Simulation summary

trigonal Ag$_{3}$In$_{2}$ in P$\bar{3}$m1, (01$\bar{1}$1) surface plane
functional: r2SCAN
work function: 4.0 eV

Y2Co3Al9 in Cmcm, (100) surface, no spin
functional: r2SCAN
work function: 4.0 eV

orthorhombic Fe$_{6}$SiB$_{2}$ in Immm, (112) surface plane
functional: r2SCAN
work function: 4.5 eV

trigonal Pd$_{2}$In$_{3}$ in P$\bar{3}$m1, (01$\bar{1}$1) surface plane
functional: r2SCAN
work function: 4.2 eV

orthorhombic ThSc$_{4}$ in Cmmm, (150) surface plane
functional: r2SCAN
work function: 3.6 eV

orthorhombic MgCuSb in Pnma, (201) surface plane
functional: r2SCAN
work function: 3.7 eV

Tb5AsSe5 in C2/m, (010) surface
functional: r2SCAN
work function: 3.1 eV

monoclinic LaZnGe$_{2}$ in P2$_{1}$/m, (010) surface plane
functional: r2SCAN
work function: 3.7 eV

orthorhombic Sr$_{2}$Zn$_{3}$ in Cmcm, (010) surface plane
functional: r2SCAN
work function: 2.5 eV

rhombohedral Mg$_{3}$Ir$_{2}$In$_{2}$ in R$\bar{3}$m, (01$\bar{1}$2) surface plane
functional: r2SCAN
work function: 3.7 eV

orthorhombic CaNiSn$_{3}$ in Cmmm, (110) surface plane, no spin
functional: r2SCAN
work function: 4.3 eV

cubic trimanganese silicide (Mn$_{3}$Si) in Pm$\bar{3}$n, (111) surface plane
functional: r2SCAN
work function: 4.1 eV

tetragonal Ta$_{3}$Be$_{2}$ in P4/mbm, (301) surface plane
functional: r2SCAN
work function: 4.3 eV

HfIr2Zn in Fm-3m, (110) surface
functional: r2SCAN
work function: 4.6 eV

MgIrIn5 in P4/mmm, (112) surface
functional: r2SCAN
work function: 4.1 eV

trigonal MgAl$_{2}$Si$_{2}$ in P$\bar{3}$m1, (20$\bar{2}$1) surface plane
functional: r2SCAN
work function: 3.8 eV

orthorhombic HfPdAu$_{2}$ in Pmmn, (021) surface plane
functional: r2SCAN
work function: 4.6 eV

Ba3Sn2N2 in P21/m, (100) surface
functional: r2SCAN
work function: 3.2 eV

orthorhombic Sc$_{2}$Ge$_{3}$ in Immm, (110) surface plane
functional: r2SCAN
work function: 4.3 eV

rhombohedral Ti$_{5}$Sn$_{2}$ in R$\bar{3}$m, (10$\bar{1}$7) surface plane
functional: r2SCAN
work function: 4.2 eV

monoclinic Tl$_{2}$Mn$_{3}$S$_{6}$ in C2/m, (130) surface plane
functional: r2SCAN
work function: 4.6 eV

tetragonal Nb$_{8}$Tc in I4/mmm, (332) surface plane
functional: r2SCAN
work function: 3.8 eV

triclinic Hg$_{8}$Bi in P$\bar{1}$, (10$\bar{1}$) surface plane
functional: r2SCAN+rVV10
work function: 4.3 eV

rhombohedral Mg$_{3}$Rh$_{4}$Sb in R$\bar{3}$m, (01$\bar{1}$8) surface plane
functional: r2SCAN
work function: 4.4 eV

monoclinic Th$_{5}$Rh$_{2}$ in C2/c, (30$\bar{1}$) surface plane
functional: r2SCAN
work function: 3.1 eV

monoclinic SrRhCd in P2$_{1}$/c, (010) surface plane
functional: r2SCAN
work function: 3.2 eV

orthorhombic TaW$_{3}$ in Immm, (114) surface plane
functional: r2SCAN
work function: 4.4 eV

rhombohedral ordered Hf$_{0.75}$Zr$_{2.25}$O in R32, (01$\bar{1}$2) surface plane
functional: r2SCAN
work function: 3.1 eV

monoclinic SrAu$_{2}$Sb$_{2}$ in P2$_{1}$/m, (110) surface plane
functional: r2SCAN+rVV10
work function: 3.9 eV

cubic RuSn in P2$_{1}$3, (201) surface plane
functional: r2SCAN
work function: 4.6 eV

Ni2Se3 in P-31c, (0001) surface
functional: r2SCAN
work function: 4.9 eV

orthorhombic TbNiIn$_{2}$ in Cmcm, (112) surface plane, no spin
functional: r2SCAN+rVV10
work function: 4.1 eV